DFT results

1. ordered Sn$_{0.5}$Ge$_{0.5}$Te (R3m), temperature: 600, bands: hse06, carriers: electrons, doping: 19: phonons at Γ and the response to a field (r2SCAN) static permittivity, as AMSET was given it 24.3, polar phonon's effective energy 20 meV
2. PdAu3H (P4/nmm): r²SCAN density 16.28 g/cm³, energy above competing phases 34 meV/atom, states at Fermi level 0.25 per eV per atom
3. ZnIn$_{3}$As$_{3}$Te (11-23) (R3m): r2SCAN+rVV10 surface energy 0.7 J/m²
4. YIn$_{5}$N$_{6}$ (P31m), temperature: 300, grain: 50: r²SCAN lattice thermal conductivity along c at 300 K by the Boltzmann equation in r2SCAN 55.87 W/(m K), share of the lattice thermal conductivity in r2SCAN at 300 K that is left in grains of 50 nm 31 %
5. CuBO$_{2}$ (I-42d), wavelength: 193, thickness: 1200, diameter: 40, bias: 3, gap: HSE06, bands: semilocal: AMSET (on r2SCAN's bands) mobility of electrons in the photodiode 73.2 cm²/(V s), mobility of holes in the photodiode 1.2 cm²/(V s)
6. ordered MgHf$_{0.5}$Ti$_{0.5}$N$_{2}$ (R-3m): PBEsol volume 10 Å³ per atom
7. HgAl2GeAs4 (I-42m), temperature: 300, grain: 50: r2SCAN+rVV10 lattice thermal conductivity along c at 300 K by the Boltzmann equation in r2SCAN 5.40 W/(m K), share of the lattice thermal conductivity in r2SCAN with dispersion forces at 300 K that is left in grains of 50 nm 43 %
8. AlTaO$_{4}$ (aluminum tantalate) (P2/c): HSE06 magnetic moment 0.0 μB per atom